Calculated properties

Within r2SCAN, AlP (F-43m) with O replacing 3.12% of the P atoms (7.6×10²⁰ cm⁻³) (periodic array of neutral dopants, at the undoped r2SCAN lattice, a competing form, site symmetry -43m) (remark: not checked against measurements) is found to have a total energy relative to the favored structure with 3m site symmetry of 0.43 eV, a mean bond distance between the oxygen atom and its first neighbours of 2.107 angstrom, a distance of O from the ideal lattice position of 0.00 angstrom and a supercell magnetic moment per dopant atom of 0.74 μ_B.